hexagonal SrPt$_3$Si$_2$ (strontium platinum silicide) [P6/mmm, hexagonal], point defect In$_\text{Si}$, 1 of 12 replaced
functional: r2SCAN meta-GGA
ΔE$_{sub}$: 0.2 eV